Calculated properties

With r2SCAN+D3(BJ), we obtain for the point defect Li_Pd (next to 11 Ag and 1 Pd) in Pd3Ag13 [Amm2] (1 in 6) a ΔE_sub of -0.15 eV.
With DFT-HSE06, we obtain for the point defect Zn_Mg[0] in MgZn5S5Se [P3m1] (48-atom cell) a computed widest DOS gap near the Fermi level EF of 2.679 eV and a computed energy separation between the highest filled and lowest empty states of 2.679 eV.
With DFT-HSE06, we obtain for Zr6MnSnPb [P-6] a computed bandgap energy of 0.00 eV.
With DFT-r2SCAN, we obtain for the (100) face of Zr3Ir [I-42m] (13.3 Å film) a mean density of states in a window of roughly ±0.2 eV centred on EF of 1.159 states/eV per atom.
Calculations on BiSb5Te8 [Immm] with MACE-MPA-0 (machine-learned potential) yield a modulus of rigidity (Hill average) of 16.82 GPa, a Young's modulus (Voigt–Reuss–Hill average) of 42.69 GPa, a frequency of the highest optical mode at Γ in the computed cell of 141.9 1/cm, a Bi3Te4–Sb3Te4 mixing energy (Cmmm endmembers as reference) of -3.970 meV atom⁻¹, a Poisson's ratio (Hill) of 0.270 and a polycrystalline P-wave velocity of 2.903 km s⁻¹.
With BEEF-vdW, we obtain for the point defect V_Se[0] (site 3 of 3) in NbW3S2Se6 [Imm2] (24-atom cell) a mean density of states in a window of roughly ±0.4 eV centred on EF of 0.409 states/eV per atom.
With rMS-RPBEl, we obtain for Ba4In4As3P [Pm] (remark: doubtful: it includes the strain energy of another functional's geometry) a BaInP–BaInAs mixing energy (Pnma endmembers as reference) of 1.394 meV atom⁻¹.
With DFT-PBEsol, we obtain for the point defect Sn_Ga in B20 PdGa (1 in 16) a mean density of states in a window of roughly ±0.4 eV centred on EF of 0.242 states/eV per atom.